Relaxed structures from a DFT study of an O vacancy near the interface of amorphous La2O3 on amorphous SiO2

They can include metastable forms and reference structures, such as a clean host or a free molecule. Learned potentials proposed many of the starting structures, and made any amorphous part.

A reaction's end (H2La36O123Si35), relaxed in r2SCAN:
196
Lattice="11 0 0 0 11 0 0 0 26.0342" pbc="T T T"
Si 1.335 3.907 0.051
La 4.898 10.46 0.059
O 5.7 8.109 0.248
O 0.957 8.226 0.318
La 1.321 0.878 0.461
O 7.392 10.845 0.576
O 9.958 0.435 0.801
La 8.709 3.002 0.758
O 2.71 3.364 0.804
O 0.101 3.296 0.905
La 10.308 6.482 0.873
O 3.011 10.474 1.085
La 2.798 7.045 1.375
O 6.046 3.285 1.524
O 8.774 4.992 2.161
O 5.373 10.563 2.431
O 9.512 8.306 2.539
La 7.236 8.993 2.467
O 0.892 6.129 2.554
O 8.58 2.051 2.834
La 6.456 5.337 2.762
O 1.27 0.908 2.922
O 4.096 5.739 2.909
La 10.035 0.041 3.276
La 2.73 3.826 3.3
La 6.322 1.565 3.4
O 2.734 8.303 3.383
La 3.139 10.623 3.474
O 6.401 7.482 4.006
O 3.986 2.127 4.059
La 9.621 3.917 4.189
La 0.183 7.572 4.198
O 7.921 10.247 4.365
O 6.932 4.065 4.529
O 0.981 3.681 4.817
O 0.295 9.834 4.913
O 10.107 1.66 5.033
La 4.02 7.134 4.951
O 3.583 4.897 5.583
O 9.954 5.797 5.62
O 6.327 1.449 5.716
La 1.262 1.497 5.713
O 1.788 7.333 6.042
O 2.97 10.7 6.05
La 7.487 8.479 6.061
La 5.359 3.493 6.22
La 8.442 0.984 6.448
La 1.418 5.106 6.732
O 5.33 8.145 6.811
La 1.292 9.39 7.072
O 8.706 3.046 7.641
O 7.397 10.261 7.597
O 1.526 2.756 7.654
La 4.899 10.461 7.702
O 10.6 0.196 7.82
La 8.78 5.566 7.817
O 8.918 7.9 7.86
O 6.239 4.907 8.077
O 5.057 1.958 8.303
O 10.893 5.162 8.58
O 2.947 9.388 8.59
O 2.888 5.391 8.81
La 4.801 6.846 9.032
La 10.6 2.663 9.132
La 9.28 9.814 9.214
La 3.194 2.949 9.305
La 7.005 2.919 9.349
O 5.386 9.093 9.751
O 8.854 1.338 10.107
O 8.502 4.551 10.185
La 1.165 6.038 10.393
O 0.237 8.69 10.538
O 2.509 1.155 10.705
O 1.159 3.671 10.664
La 2.705 9.724 10.818
O 3.199 7.226 11.12
O 6.092 6.531 11.172
O 4.144 3.67 11.521
O 8.534 9.813 11.513
O 6.467 2.23 11.661
La 6.364 8.836 11.723
La 7.997 5.336 12.179
La 8.536 1.109 12.308
O 4.655 10.387 12.38
La 1.967 2.545 12.457
Si 5.309 3.012 12.469
O 10.703 6.267 12.583
La 10.362 8.761 12.711
La 4.265 6.029 12.777
O 10.951 1.486 12.887
O 1.642 9.775 13.041
O 5.922 4.286 13.248
O 1.937 4.993 13.216
O 8.842 3.379 13.287
O 4.432 1.905 13.394
O 8.231 7.593 13.375
Si 4.508 0.266 13.716
Si 0.59 5.662 13.802
O 5.723 7.623 13.929
O 9.78 10.645 14.173
Si 10.791 0.865 14.396
Si 2.354 10.341 14.374
O 5.936 0.127 14.563
Si 7.181 7.712 14.613
Si 9.49 3.535 14.747
O 10.695 4.647 14.719
O 1.018 6.963 14.777
O 1.287 0.462 14.998
O 10.12 2.113 15.257
O 2.627 9.016 15.325
O 3.53 6.403 15.396
O 7.386 9.117 15.422
O 7.52 6.549 15.702
Si 2.273 7.477 15.668
O 8.287 4.034 15.751
Si 6.648 10.469 15.874
H 5.176 2.257 16.103
O 5.646 4.826 16.194
Si 7.262 5.123 16.387
O 7.723 0.486 16.553
H 4.806 1.906 16.642
Si 4.229 5.479 16.596
O 5.476 10.159 16.947
O 3.11 4.366 16.983
O 2.064 7.432 17.28
O 0.943 2.927 17.691
O 4.447 6.495 17.84
Si 8.246 1.157 17.928
O 9.857 1.355 18.01
O 7.581 5.158 17.988
O 7.522 2.581 18.191
Si 2.354 3.555 18.165
Si 3.267 7.484 18.382
Si 5.16 9.871 18.498
O 3.36 2.371 18.604
O 3.841 8.962 18.586
Si 10.725 2.544 18.698
O 9.729 3.812 18.915
Si 8.109 3.924 18.896
O 7.857 0.264 19.201
O 6.443 9.119 19.183
O 4.838 0.269 19.255
O 1.932 4.506 19.415
Si 3.749 1.331 19.776
O 2.747 6.944 19.785
Si 7.591 9.921 20.014
O 0.344 2.129 20.146
O 2.433 0.534 20.274
O 9.02 9.192 20.262
O 7.577 4.048 20.416
Si 2.477 5.542 20.526
O 4.377 2.22 20.98
Si 1.085 1.004 21.057
O 3.853 4.884 21.064
O 0.308 8.192 21.207
O 0.039 10.788 21.152
Si 10.245 9.402 21.329
O 6.896 10.307 21.417
O 1.474 5.925 21.75
Si 4.364 3.579 21.854
Si 7.415 3.814 21.998
O 2.853 8.086 22.216
Si 1.327 7.481 22.252
O 5.841 3.878 22.402
O 1.588 1.575 22.489
O 7.966 2.352 22.471
O 8.134 4.997 22.81
O 9.558 9.421 22.779
Si 6.3 10.134 22.877
O 4.751 9.696 22.994
O 3.433 3.377 23.164
Si 3.871 8.391 23.416
O 6.334 0.562 23.643
Si 2.412 2.21 23.743
O 7.155 9.044 23.709
O 4.905 7.217 23.799
O 0.826 7.784 23.756
Si 7.538 1.656 23.886
Si 8.733 8.712 23.944
O 8.968 7.135 24.007
Si 8.295 5.673 24.27
O 8.785 0.847 24.551
O 3.343 1.35 24.747
O 1.313 2.987 24.672
O 0.945 10.367 24.725
O 3.049 8.726 24.789
O 6.997 2.737 24.921
Si 1.341 8.858 24.931
O 6.85 5.95 24.992
O 9.214 4.901 25.297
Si 5.51 6.841 25.286
O 9.149 9.306 25.387
La 4.848 3.512 25.673
O 1.344 5.483 25.899
Si 8.823 10.841 25.875
O 4.516 5.792 25.998

A reaction's end (H2La36O123Si35), relaxed in r2SCAN:
196
Lattice="11 0 0 0 11 0 0 0 26.0342" pbc="T T T"
O 4.603 5.785 0.034
Si 1.359 3.899 0.052
La 4.884 10.468 0.067
O 5.742 8.122 0.253
O 0.933 8.193 0.325
La 1.32 0.875 0.475
O 7.406 10.823 0.57
O 9.97 0.423 0.822
La 8.701 2.996 0.764
O 2.723 3.359 0.823
O 0.109 3.295 0.888
La 10.302 6.446 0.887
O 2.994 10.46 1.098
La 2.789 7.018 1.384
O 6.078 3.258 1.525
O 8.748 4.978 2.168
La 7.214 8.978 2.445
O 5.358 10.563 2.429
O 0.872 6.099 2.573
O 9.484 8.289 2.555
O 8.572 2.04 2.835
La 6.412 5.319 2.768
O 1.269 0.929 2.938
O 4.051 5.7 2.931
La 10.015 0.028 3.284
La 2.661 3.794 3.317
La 6.319 1.536 3.419
O 2.686 8.284 3.388
La 3.105 10.61 3.49
O 6.323 7.488 4.008
O 4.006 2.167 4.083
La 9.571 3.888 4.218
La 0.148 7.559 4.21
O 7.865 10.276 4.337
O 6.9 4.048 4.535
O 0.933 3.631 4.864
O 0.289 9.828 4.903
O 10.056 1.629 5.043
La 3.94 7.111 4.965
O 3.501 4.883 5.6
O 9.97 5.761 5.632
O 6.263 1.419 5.756
La 1.186 1.478 5.782
La 7.296 8.533 6.045
O 2.938 10.679 6.017
O 1.743 7.324 6.087
La 5.267 3.462 6.185
La 8.402 0.963 6.469
La 1.356 5.089 6.761
O 5.15 8.156 6.881
La 1.225 9.397 7.087
O 8.649 3.074 7.553
O 7.248 10.279 7.631
O 10.494 0.083 7.729
O 1.425 2.74 7.737
O 8.733 7.885 7.724
La 4.761 10.55 7.71
La 8.723 5.573 7.765
O 6.173 4.925 8.071
O 4.907 1.996 8.295
O 10.834 5.187 8.603
O 2.694 9.879 8.725
O 2.833 5.383 8.864
La 4.743 6.796 9.045
La 9.146 9.741 9.144
La 10.473 2.767 9.189
La 6.928 2.913 9.254
La 3.086 2.958 9.402
O 5.09 9.209 9.876
O 8.753 1.325 10.015
O 8.498 4.47 10.118
La 1.054 6.078 10.448
O 10.796 8.317 10.411
O 1.047 3.633 10.75
O 2.592 1.21 10.948
La 2.872 9.854 10.936
O 6.04 6.556 11.106
O 3.125 7.282 11.108
O 8.327 9.799 11.398
O 6.421 2.402 11.584
O 4.053 3.755 11.621
La 6.254 8.831 11.768
La 7.959 5.285 12.112
La 8.392 1.106 12.231
Si 5.306 3.151 12.479
La 1.895 2.575 12.598
La 10.071 8.645 12.58
O 10.568 6.189 12.686
O 4.798 10.513 12.723
La 4.171 6.079 12.76
O 1.284 9.402 12.928
O 10.964 1.318 13.012
O 8.837 3.321 13.232
O 5.947 4.44 13.21
O 1.895 5.056 13.187
O 8.064 7.511 13.331
O 4.622 2.067 13.532
H 2.663 0.16 13.871
Si 0.527 5.598 13.853
Si 4.966 0.512 13.968
O 5.606 7.65 13.966
O 9.312 10.653 13.991
Si 1.787 10.06 14.293
Si 10.463 0.68 14.427
O 6.536 0.424 14.541
Si 7.075 7.674 14.617
Si 9.449 3.436 14.712
O 10.764 4.416 14.693
O 0.923 6.803 14.935
H 4.183 0.265 15.17
O 2.539 8.893 15.164
O 0.658 10.84 15.186
O 9.923 1.98 15.292
O 3.516 6.344 15.364
O 7.395 9.062 15.403
O 8.281 4.044 15.678
O 7.433 6.531 15.712
Si 2.241 7.382 15.673
Si 6.968 10.534 15.862
O 5.649 4.716 16.155
Si 7.245 5.079 16.36
Si 4.25 5.415 16.537
O 8.113 0.27 16.736
O 3.128 4.308 16.899
O 5.676 10.405 16.853
O 2.147 7.43 17.293
O 1.008 2.934 17.75
O 4.516 6.423 17.776
O 7.599 5.107 17.955
Si 8.432 1.111 18.07
O 7.676 2.543 18.125
O 10.026 1.32 18.227
Si 2.428 3.579 18.159
Si 3.415 7.494 18.322
O 4.032 8.967 18.347
Si 5.298 9.958 18.353
O 3.448 2.418 18.619
Si 10.83 2.594 18.812
O 9.797 3.843 18.945
Si 8.172 3.903 18.872
O 6.591 9.201 19.015
O 4.881 0.268 19.216
O 2.046 4.632 19.336
O 7.92 0.381 19.41
Si 3.809 1.334 19.761
O 2.979 7.026 19.788
Si 7.637 9.931 20.02
O 2.476 0.551 20.246
O 0.479 2.261 20.268
O 9.075 9.216 20.258
O 7.614 4.006 20.386
Si 2.603 5.617 20.488
O 4.432 2.195 20.99
Si 1.163 1.03 21.086
O 3.913 4.869 21.067
O 0.063 10.856 21.142
O 0.383 8.265 21.195
Si 10.295 9.452 21.324
O 6.817 10.115 21.393
O 1.561 5.997 21.679
Si 4.422 3.561 21.854
Si 7.473 3.811 21.979
Si 1.384 7.529 22.237
O 2.905 8.144 22.245
O 5.902 3.862 22.39
O 1.699 1.505 22.535
O 8.051 2.37 22.479
O 8.174 5.018 22.777
O 9.598 9.443 22.772
Si 6.332 10.089 22.902
O 3.502 3.359 23.176
O 4.782 9.703 23.15
Si 3.893 8.381 23.482
O 6.417 0.555 23.573
O 0.858 7.781 23.741
O 7.208 9.017 23.729
Si 2.488 2.196 23.772
O 4.909 7.184 23.834
Si 7.59 1.657 23.874
Si 8.792 8.709 23.941
O 9.041 7.132 23.997
Si 8.342 5.678 24.247
O 8.826 0.856 24.571
O 1.371 2.977 24.673
O 0.979 10.35 24.742
O 3.414 1.354 24.796
O 7.008 2.718 24.91
O 3.054 8.675 24.853
O 6.904 5.974 24.975
Si 1.346 8.833 24.951
O 9.238 4.881 25.277
Si 5.56 6.839 25.311
O 9.198 9.307 25.384
La 4.874 3.499 25.692
O 1.371 5.475 25.903
Si 8.844 10.832 25.881

A reaction's end (H2La36O123Si35), relaxed in HSE06:
196
Lattice="11 0 0 0 11 0 0 0 26.0342" pbc="T T T"
La 4.936 10.502 0.029
Si 1.357 3.889 0.068
O 5.64 8.152 0.231
O 1.003 8.233 0.265
La 1.327 0.864 0.461
O 7.411 10.791 0.558
O 9.967 0.408 0.839
La 8.747 3.03 0.804
O 2.727 3.354 0.835
O 0.124 3.224 0.879
La 10.352 6.529 0.89
O 3.053 10.502 1.058
La 2.844 7.158 1.389
O 6.064 3.397 1.549
O 8.867 4.949 2.248
O 5.421 10.726 2.4
O 9.417 8.217 2.491
La 7.212 9.078 2.545
O 0.966 6.293 2.574
La 6.519 5.441 2.768
O 1.246 0.805 2.942
O 8.559 2.045 2.882
O 4.151 5.791 2.907
La 10.056 0.028 3.304
La 2.746 3.992 3.298
O 3.024 8.407 3.333
La 6.29 1.724 3.384
La 3.236 10.669 3.42
O 3.861 2.209 4.129
O 6.398 7.526 4.052
La 9.536 3.869 4.286
La 10.951 7.455 4.271
O 7.941 10.191 4.447
O 6.866 4.136 4.497
O 0.951 3.821 4.779
O 0.082 9.655 4.926
La 4.019 7.173 4.96
O 10.201 1.637 5.053
La 1.419 1.629 5.549
O 3.579 4.938 5.59
O 9.754 5.822 5.646
O 6.429 1.581 5.656
O 1.714 7.338 6.002
O 2.92 10.711 5.966
La 7.451 8.442 6.13
La 5.358 3.538 6.236
La 8.462 0.907 6.41
La 1.463 5.131 6.769
O 5.284 8.134 6.859
La 1.259 9.456 6.974
O 1.574 2.73 7.581
O 8.733 2.985 7.639
O 7.356 10.262 7.605
La 4.856 10.397 7.767
O 10.546 0.142 7.885
La 8.771 5.536 7.891
O 8.799 7.849 7.966
O 6.244 4.874 8.071
O 5.063 1.936 8.283
O 10.91 5.13 8.577
O 2.858 9.498 8.579
O 2.902 5.329 8.804
La 10.631 2.538 9.029
La 4.804 6.769 9.071
La 3.195 2.868 9.285
La 7.034 2.851 9.326
La 9.262 9.773 9.252
O 5.289 9.05 9.772
O 8.881 1.337 10.12
O 8.418 4.551 10.193
La 1.164 5.918 10.417
O 1.149 3.585 10.615
O 0.173 8.722 10.576
O 2.509 1.103 10.692
La 2.649 9.674 10.808
O 3.159 7.151 11.102
O 6.047 6.518 11.181
O 4.123 3.628 11.485
O 8.47 9.81 11.526
O 6.455 2.197 11.636
La 6.327 8.819 11.728
La 7.945 5.306 12.182
La 8.549 1.112 12.3
La 1.959 2.498 12.418
Si 5.286 2.972 12.431
O 4.626 10.331 12.403
O 10.696 6.254 12.579
La 10.322 8.745 12.711
La 4.246 5.997 12.77
O 10.948 1.503 12.909
O 1.598 9.764 13.037
O 5.884 4.252 13.211
O 1.914 4.962 13.169
O 8.813 3.372 13.299
O 4.407 1.87 13.357
O 8.209 7.556 13.373
Si 4.47 0.238 13.715
Si 0.583 5.637 13.787
O 5.711 7.587 13.916
O 9.756 10.654 14.141
Si 10.772 0.86 14.401
Si 2.314 10.318 14.367
O 5.872 0.123 14.596
Si 7.162 7.698 14.609
Si 9.479 3.527 14.747
O 10.697 4.619 14.702
O 1.025 6.918 14.774
O 1.251 0.426 15.013
O 10.094 2.103 15.263
O 2.612 8.986 15.297
O 3.528 6.375 15.391
O 7.361 9.125 15.381
O 7.5 6.568 15.731
Si 2.272 7.45 15.659
O 8.294 4.059 15.753
Si 6.633 10.468 15.877
H 5.115 2.24 16.057
O 5.657 4.822 16.207
Si 7.268 5.132 16.407
O 7.715 0.499 16.528
H 4.741 1.946 16.627
Si 4.236 5.47 16.598
O 3.122 4.361 17
O 5.509 10.136 16.985
O 2.073 7.429 17.27
O 0.965 2.901 17.7
O 4.456 6.503 17.823
Si 8.252 1.154 17.908
O 9.862 1.348 18.008
O 7.595 5.15 18.005
O 7.543 2.578 18.207
Si 2.37 3.538 18.173
Si 3.275 7.48 18.371
Si 5.172 9.855 18.529
O 3.384 2.359 18.601
O 3.848 8.952 18.594
Si 10.738 2.529 18.698
O 9.755 3.806 18.899
Si 8.137 3.919 18.907
O 7.851 0.232 19.149
O 6.439 9.098 19.237
O 4.844 0.252 19.276
O 1.945 4.48 19.427
Si 3.767 1.329 19.783
O 2.753 6.921 19.763
Si 7.616 9.916 20.006
O 0.342 2.118 20.151
O 9.054 9.2 20.228
O 2.446 0.55 20.285
O 7.646 4.045 20.439
Si 2.491 5.531 20.52
O 4.402 2.225 20.974
Si 1.099 1.012 21.069
O 3.866 4.88 21.059
O 0.338 8.196 21.164
O 0.067 10.787 21.164
Si 10.272 9.4 21.301
O 6.975 10.348 21.418
O 1.498 5.936 21.741
Si 4.392 3.582 21.847
Si 7.448 3.827 22.019
Si 1.361 7.501 22.212
O 2.882 8.109 22.165
O 5.868 3.894 22.379
O 1.61 1.591 22.494
O 7.986 2.376 22.526
O 9.578 9.396 22.743
O 8.145 5.005 22.854
O 4.797 9.713 22.923
Si 6.348 10.148 22.859
O 3.475 3.374 23.162
Si 3.897 8.431 23.361
O 6.374 0.557 23.657
Si 2.448 2.218 23.746
O 0.864 7.82 23.709
O 7.186 9.047 23.69
O 4.911 7.252 23.768
Si 7.551 1.671 23.931
Si 8.761 8.717 23.927
O 8.988 7.142 24.021
Si 8.286 5.703 24.305
O 8.81 0.886 24.597
O 1.362 3.005 24.673
O 3.073 8.795 24.719
O 0.956 10.394 24.72
O 3.373 1.363 24.75
Si 1.373 8.887 24.886
O 6.98 2.722 24.979
O 6.834 6.005 24.998
Si 5.484 6.885 25.267
O 9.201 9.328 25.348
O 9.17 4.945 25.372
La 4.85 3.567 25.711
Si 8.847 10.835 25.884
O 1.338 5.463 25.967
O 4.483 5.834 25.96

A reaction's end (H2La36O123Si35), relaxed in HSE06:
196
Lattice="11 0 0 0 11 0 0 0 26.0342" pbc="T T T"
O 4.593 5.792 0.007
Si 1.361 3.886 0.057
La 4.89 10.469 0.084
O 5.699 8.138 0.257
O 0.967 8.178 0.309
La 1.315 0.88 0.48
O 7.409 10.797 0.583
La 8.706 3.018 0.784
O 0.104 3.249 0.848
O 2.713 3.348 0.849
O 9.972 0.398 0.855
La 10.315 6.465 0.901
O 3.005 10.505 1.106
La 2.798 7.018 1.398
O 6.086 3.297 1.551
O 8.785 4.948 2.209
O 5.367 10.606 2.438
O 9.441 8.207 2.522
La 7.211 8.999 2.484
O 0.894 6.159 2.583
La 6.444 5.345 2.79
O 8.574 2.047 2.854
O 4.072 5.689 2.936
O 1.265 0.915 2.958
La 10.031 0.041 3.305
La 2.687 3.819 3.337
La 6.318 1.569 3.413
O 2.807 8.307 3.363
La 3.119 10.609 3.473
O 6.312 7.5 4.024
O 4.016 2.2 4.112
La 0.062 7.518 4.225
La 9.536 3.861 4.254
O 7.89 10.236 4.358
O 6.905 4.114 4.555
O 0.281 9.76 4.847
O 0.928 3.656 4.853
La 3.925 7.094 4.959
O 10.08 1.612 5.068
O 3.486 4.872 5.606
O 9.94 5.756 5.647
La 1.223 1.527 5.746
O 6.35 1.49 5.713
O 2.918 10.723 6.019
O 1.706 7.307 6.052
La 7.225 8.534 6.072
La 5.276 3.468 6.177
La 8.421 0.927 6.491
La 1.341 5.098 6.761
O 5.087 8.157 6.894
La 1.234 9.405 7.026
O 8.645 3.046 7.561
O 7.191 10.284 7.627
O 1.379 2.728 7.737
La 4.717 10.529 7.75
O 10.427 10.877 7.694
La 8.693 5.543 7.762
O 8.569 7.82 7.771
O 6.165 4.893 8.077
O 4.886 1.992 8.27
O 10.82 5.196 8.602
O 2.667 9.845 8.728
O 2.827 5.386 8.848
La 4.728 6.782 9.061
La 9.101 9.66 9.14
La 10.45 2.832 9.22
La 6.92 2.882 9.233
La 3.066 2.957 9.372
O 5.058 9.218 9.9
O 8.774 1.335 10.007
O 8.484 4.446 10.109
La 1.05 6.088 10.44
O 10.721 8.257 10.412
O 1.059 3.651 10.741
O 2.597 1.21 10.911
La 2.877 9.861 10.926
O 6.027 6.562 11.105
O 3.118 7.254 11.108
O 8.3 9.796 11.399
O 6.417 2.374 11.555
O 4.056 3.739 11.587
La 6.246 8.826 11.776
La 7.94 5.279 12.09
La 8.407 1.11 12.2
Si 5.305 3.131 12.442
La 1.912 2.575 12.565
La 10.055 8.633 12.567
O 10.606 6.195 12.678
O 4.802 10.499 12.73
La 4.175 6.059 12.752
O 1.26 9.417 12.902
O 10.98 1.361 12.999
O 8.817 3.331 13.217
O 5.945 4.423 13.162
O 1.912 5.03 13.207
O 8.073 7.484 13.328
O 4.62 2.059 13.504
H 2.678 0.138 13.853
Si 0.541 5.586 13.852
O 9.338 10.668 13.938
Si 4.964 0.51 13.963
O 5.621 7.626 13.951
Si 1.775 10.058 14.269
Si 10.473 0.701 14.396
O 6.525 0.429 14.546
Si 7.085 7.667 14.611
Si 9.437 3.442 14.692
O 10.751 4.417 14.675
O 0.931 6.778 14.946
O 2.513 8.883 15.138
H 4.171 0.282 15.165
O 0.662 10.86 15.158
O 9.906 1.984 15.264
O 3.524 6.35 15.364
O 7.397 9.074 15.368
O 8.278 4.059 15.664
O 7.441 6.549 15.729
Si 2.241 7.378 15.671
Si 6.962 10.534 15.857
O 5.662 4.737 16.158
Si 7.259 5.091 16.367
Si 4.261 5.43 16.539
O 8.101 0.278 16.73
O 5.677 10.382 16.848
O 3.147 4.321 16.91
O 2.161 7.448 17.288
O 1.028 2.938 17.749
O 4.526 6.442 17.769
O 7.623 5.107 17.959
Si 8.445 1.118 18.059
O 7.696 2.551 18.137
O 10.039 1.328 18.204
Si 2.445 3.582 18.16
Si 3.423 7.503 18.321
O 4.042 8.973 18.366
Si 5.308 9.959 18.356
O 3.462 2.417 18.605
Si 10.848 2.591 18.803
O 9.824 3.844 18.937
Si 8.201 3.907 18.878
O 6.603 9.209 19.017
O 4.896 0.277 19.204
O 2.064 4.623 19.345
O 7.947 0.38 19.395
Si 3.828 1.344 19.753
O 2.985 7.021 19.778
Si 7.657 9.937 20.013
O 9.095 9.224 20.25
O 2.5 0.566 20.251
O 0.488 2.25 20.259
O 7.669 4.015 20.4
Si 2.615 5.619 20.489
O 4.455 2.213 20.969
Si 1.184 1.034 21.087
O 3.92 4.877 21.076
O 0.096 10.853 21.141
O 0.393 8.267 21.187
Si 10.313 9.457 21.315
O 6.843 10.134 21.384
O 1.577 6.011 21.677
Si 4.446 3.569 21.846
Si 7.501 3.831 21.99
Si 1.403 7.544 22.226
O 2.918 8.166 22.226
O 5.926 3.878 22.363
O 1.719 1.515 22.535
O 8.072 2.4 22.522
O 8.183 5.04 22.797
O 9.614 9.454 22.76
Si 6.355 10.102 22.889
O 4.804 9.722 23.122
O 3.543 3.348 23.173
Si 3.905 8.412 23.462
O 6.448 0.559 23.571
O 0.886 7.803 23.729
O 7.226 9.024 23.709
Si 2.516 2.201 23.772
O 4.905 7.21 23.825
Si 7.592 1.679 23.904
Si 8.808 8.726 23.929
O 9.061 7.151 23.995
Si 8.34 5.714 24.261
O 8.826 0.899 24.624
O 1.407 2.994 24.665
O 3.43 1.365 24.806
O 3.07 8.723 24.827
O 0.981 10.359 24.769
O 6.981 2.719 24.941
Si 1.367 8.845 24.945
O 6.905 6.034 24.974
O 9.208 4.921 25.315
Si 5.543 6.863 25.303
O 9.208 9.331 25.365
La 4.862 3.509 25.737
O 1.363 5.461 25.943
Si 8.845 10.836 25.901
